First-principles data

r2SCAN+rVV10 run on a shorted capacitor of polar (Pca21) ZrO2 (001) between CoAl(110) electrodes, 8 cation planes thick, CsCl-type CoAl strained to fit the film, abrupt single-domain model, polarization counted from cubic fluorite, polarized from bottom to top, with one O moved from the film's outermost layer into the electrode at the top interface, one per 80 Å², neutral cell, planes counted from the interface that the polarization points away from (remark: not checked against measurements; the electrode is strained by up to 6.5%) finished: mean net Bader charge on the cations of cation layer 7 = 2.67 e, mean net Bader charge on the cations of cation layer 8 = 2.32 e